Task: estimate the rev-vdW-DF2 result for the reaction CH2C(CH)CH2* + O* → CH2C(C)CH2* + OH* on Mo(111).
Answer: C-H separation at the saddle point for the dissociating bond 1.39 Å, r(H···O) of the newly forming bond in the transition structure 1.25 Å, rigid-slab imaginary frequency at the first-order saddle point, given as a positive number 1388 1/cm, net QTAIM charge on the adsorbate in the transition state -2.21 e and ΔE_ZPE‡ for the forward reaction -0.14 eV

Q: What does rev-vdW-DF2 give for *CH3CCH → *CH3CC + *H on the Al/Rh-terminated RhAl(110) facet?
A: The C-H separation at the saddle point for the dissociating bond is 1.55 Å, the rigid-slab imaginary frequency at the first-order saddle point, given as a positive number is 854 1/cm, the net QTAIM charge on the adsorbate in the transition state is -0.60 e and the ΔE_ZPE‡ for the forward reaction is -0.17 eV.